Computed values

compound	symmetry	method	density of states within about 0.4 eV of the Fermi energy [states/eV per atom]
Hf6NiSi2	P-62m	r2SCAN	0.793